Calculated properties

## K₂MgCoH₆ (112̄0) surface (P3̄m1), 8.6 Å thick film
LDA results
remark: doubtful: it includes the strain energy of another functional's geometry
specific surface energy: 0.34 J/m^2

## MgGaAlSe2Te2 (C2)
HSE06 results
length of lattice vector a: 8.365 Å
lattice parameter b: 11.18 Å
unit-cell parameter c: 5.937 Å
mass density: 4.373 g/cm^3
average nearest-neighbour interatomic distance: 2.498 Å
lattice angle β of the conventional cell: 133.1 deg

## Y₅Ni₂Bi (Fmmm)
vdW-DF2 results
density of electronic states g(E) within roughly 0.4 eV on either side of the Fermi level: 1.076 states/eV per atom

## MnPt₃Sb₈ (R3̄), neutral Hᵢ, relative to the pure elements, supercell of 24 atoms
r2SCAN results
remark: not the ground state
formation enthalpy: 0.46 eV

## NbPdGa (110) surface (I4mm), 8.2 Å thick film
TM results
remark: doubtful: it includes the strain energy of another functional's geometry
specific surface energy: 2.18 J/m^2

## Co₄ZnGa₃ (110) surface (P4/mmm), 8.0 Å thick film
HSE06 results
remark: doubtful: it includes the strain energy of another functional's geometry
specific surface energy: 0.43 J/m^2

## Ga₆Al₂N₅As₃ (P1), neutral Asᵢ, 32-site supercell
r²SCAN+SOC results
density of electronic states g(E) within roughly 0.4 eV on either side of the Fermi level: 0.082 states/eV per atom

## TiMoReS₆ (Cm), 2D slab, 2L
r²SCAN+rVV10 results
work function: 5.62 eV

## Lu3Ru2Ge3 (Cmcm)
PBEsol results
cell volume per atom: 18.5 Å³ per atom

## MgZnNa4Si2Se8 (Amm2)
SevenNet-l3i5+D3(BJ) (machine-learned potential) results
highest phonon frequency at q = 0 for the cell used in the calculation: 433.5 cm-1
MgNa₂SiSe₄–ZnNa₂SiSe₄ mixing energy (I4̄2m endmembers as reference): 0.203 meV atom⁻¹

## RhCuAl₂ (Cmme)
PET-OMat-S (machine-learned potential) results
cell volume per atom: 13.5 Å³ per atom

## Ni3P, (001) film, about 10 Å thick, with Cu for the outermost Ni
TM results
density of electronic states g(E) within roughly 0.2 eV on either side of the Fermi level: 0.461 states/eV per atom

## PdSn₄ (101) surface (P4/nbm), 8.5 Å thick film
HSE06 results
density of electronic states g(E) within roughly 0.2 eV on either side of the Fermi level: 0.287 states/eV per atom

## LaIrZn (112̄0) surface (P6̄m2), 8.6 Å thick film
r²SCAN+D3(BJ)-ATM+SOC results
work function: 3.33 eV

## Ta8Nb2C5 (P-1), neutral Ta-on-Nb antisite, 30-atom cell
r2SCAN results
average displacement of first-nearest-neighbor atoms away from the defect site: -0.011 Å
maximum host-atom displacement: 0.011 Å

## TaV₃Fe₄P₄ (Pm)
PET-OMat-S (machine-learned potential) results
enthalpy of formation: -0.81 eV atom⁻¹

## Au₃Sn₂Sb₂ (110) surface (C2/m), 12.1 Å thick film
HSE06 results
computed band gap: 0.00 eV

## Sr2AuIn6 (P-3m1)
v2-sregTM results
density of electronic states g(E) within roughly 0.4 eV on either side of the Fermi level: 0.518 states/eV per atom

## CoNi5S8 (I-4m2), neutral S interstitial, 28-atom cell, from the pure elements
HSE06 results
remark: doubtful: it includes the strain energy of another functional's geometry
formation enthalpy: 3.05 eV

## B2 PdAl, Cd_Pd, 1 out of 16
r²SCAN-L results
remark: doubtful: it includes the strain energy of another functional's geometry
substitution energy: 2.30 eV

## GaB₂N₃ (Amm2)
LDA results
remark: doubtful: it includes the strain energy of another functional's geometry
BN–GaN mixing energy (P6̄m2 endmembers as reference): 93.02 meV atom⁻¹

## Y₂RhSi₂ (C2/m), neutral Y_Rh, 30-site supercell
r2SCAN results
average displacement of first-nearest-neighbor atoms away from the defect site: 0.219 Å
maximum host-atom displacement: 0.306 Å

## Nb₂W₅ (0001) surface (R3̄m), 19.3 Å thick film
optB88-vdW results
remark: doubtful: it includes the strain energy of another functional's geometry
specific surface energy: 3.57 J/m^2

## Co₂PtPd (110) surface (P4/mmm), 7.5 Å thick film
HSE06 results
remark: doubtful: the cells may be in different spin or electronic states, so their differences needn't come from the stated change
density of electronic states g(E) within roughly 0.2 eV on either side of the Fermi level: 0.283 states/eV per atom
spin polarization near EF: -37.14 %
max. atomic spin moment ms: 2.608 Bohr magnetons